DFT-PBEsol run on ordered CdS0.375Se0.625 [P3m1, #156], As dopant on a Se site (site 2 of 5), 1 in 15 finished: substitution energy = 2.04 eV
r2SCAN+D3(BJ) run on Mo2P3 [P-6m2, #187], Te dopant on a P site (6-fold site), 1 in 21 finished: substitution energy = 3.38 eV
DFT (LDA) run on NbOBr2, In dopant on a Nb site in a sheet, 1 in 8 (remark: doubtful: it includes the strain energy of another functional's geometry) finished: substitution energy = 2.91 eV
DFT-HSE06 run on Ti6O7 [C2/m, #12], N dopant on an O site (site 3 of 4), 1 in 14 (remark: doubtful: the cell isn't fully relaxed) finished: substitution energy = 2.86 eV
DFT-r2SCAN run on HfZrMoZn [P4mm], Ti substituting for Zr, 1 in 8 finished: substitution energy = 0.07 eV
DFT-HSE06 run on Sc3VO7 [C2221, #20], Zr dopant on a vanadium site, 1 in 4 (remark: doubtful: it includes the strain energy of another functional's geometry) finished: substitution energy = 0.42 eV
DFT-HSE06 run on Sr3BSbO3 [P63/mmc], Sn substituting for Sb, 1 in 6 (remark: doubtful: it includes the strain energy of another functional's geometry) finished: substitution energy = 2.28 eV
DFT-HSE06 run on Co6PtNi2Al3 [P-1], Fe substituting for Ni, 1 in 4 (remark: doubtful: it includes the strain energy of another functional's geometry) finished: substitution energy = -0.90 eV
DFT-r2SCAN run on LaScTiIr2 [I-4m2, #119], Lu dopant on a Sc site, 1 in 5 finished: substitution energy = 0.40 eV
DFT-r2SCAN run on In3S4 [P-1, #2], Se dopant on a S site (5-fold site), 1 in 20 finished: substitution energy = 0.15 eV
LAK run on AlB2-type TaB2, W dopant on a Ta site, 1 in 8 finished: substitution energy = 1.93 eV
DFT (LDA) run on Ta4AlGe [P4/mcc, #124], Nb dopant on a Ta site, 1 in 16 (remark: doubtful: it includes the strain energy of another functional's geometry) finished: substitution energy = -0.08 eV